DFT results

When the (11-21) surface of ZrCoGa (P-62m) is calculated with r2SCAN (remark: on the ZrCo side of (11−21), next to Co and Zr), the adsorption energy ΔE_ads of NH3 dissociated into neighboring fragments, calculated with r2SCAN is -2.37 eV.